{"compound": "InGaZnO4 in a low-density amorphous state at 5.53 g/cm³", "system": "In atom (bonded to 5 O at 2.07 to 2.21 Å), sample 3, generated by quenching, no defect introduced", "method": "r²SCAN with semicore states", "remark": "such values missed their lab check, which had only other elements; a learned potential made the glass", "quadrupole coupling C_Q of ¹¹⁵In [MHz]": 331}
{"compound": "clean ruthenium (0001) surface", "system": "reaction HfCl4 → HfCl3* + Cl* at a full inhibitor layer of pivalic acid (bound by tBuCOOH → C5H9O2* + ½ H2; 3.8 per nm²), less one molecule per cell,, surface cell area 1.57 nm²", "method": "r²SCAN+rVV10", "remark": "the inhibitors move aside, over an unknown barrier", "Bader charge of the reacting Hf atom at the transition state [e]": 2.16, "Bader charge of the reacting Cl atom at the transition state [e]": -0.54}